Calculated properties

[HSE06] intermetallic MoCu (No. 51), on the lattice of MoIr: computed band gap = 0.00 eV
[r2SCAN+D3(BJ)] C9H8BrNO (No. 2), at 2 GPa: computed band gap = 3.01 eV
[HISS] intermetallic MnCoNi2Al4 (No. 123): computed band gap = 0.00 eV
[DD-RSH-CAM] cesium hexabromotantalate(V) (No. 12): computed band gap = 4.41 eV
[PBEsol+DMFT] MnRu2Li (Fm-3m) (remark: not the ground state): computed band gap = 0.00 eV
[r2SCAN+rVV10] Cr3Pt5 (P4/mmm), on the lattice of V3Pt5: computed band gap = 0.00 eV
[HSE12s] intermetallic NbRu5CoAl5 (No. 119), at 9 GPa: computed band gap = 0.00 eV
[HSE06+D3] Bi3S3O2 (No. 139), at 4 GPa: computed band gap = 0.52 eV
[HISS] Cu3Au-type HfIr3: computed band gap = 0.00 eV
[HSE06] Be2Hg3SSe4 (No. 160): computed band gap = 0.73 eV
[r²SCAN] HfCoGe (hafnium cobalt germanide) (No. 62), +0.5% uniaxial strain along [010]: computed band gap = 0.00 eV
[HSE06] SnGePb4 (P-3m1), at 1 GPa: computed band gap = 0.00 eV
[DD-RSH-CAM] PbGeSO6 (No. 149): computed band gap = 5.49 eV
[GW (G₀W₀@r2SCAN)] RbYIn2Br6 (rubidium yttrium indium bromide) (No. 146), on the lattice of RbYIn2Cl6: computed band gap = 4.71 eV
[r2SCAN+SOC] Ti2W3Ni (C2), at 8 GPa: computed band gap = 0.00 eV
[HSEsol] CoNi2In3 (P-3m1): computed band gap = 0.00 eV
[HSE12s] Ba3SrFe2Se9 (barium strontium iron selenide) (No. 156), at 3 GPa (remark: not the ground state): computed band gap = 0.00 eV
[HSE06] bismuth tellurochloride, sheet: computed band gap = 2.41 eV
[AM05] HfTi5C4 (P3m1): computed band gap = 0.00 eV
[TASK] ordered Cd0.5Zn0.5Te (No. 39): computed band gap = 2.13 eV
[GGA-PBEsol] ordered Mg0.5Zn0.5Se0.75Te0.25 (No. 156), on the lattice of Cd2Zn2Se3Te: computed band gap = 0.57 eV
[HSE06] Mg2FeH6 (Fm-3m): computed band gap = 4.24 eV
[SCAN0] MgPb2I6 (C2/m): computed band gap = 4.10 eV
[mBEEF] 1T-niobium diselenide, -1.2% uniaxial strain along [11-20]: computed band gap = 0.00 eV; vs experimental value: unstrained NbSe2 (P63/mmc): band gap = 0 eV (a metal, no gap)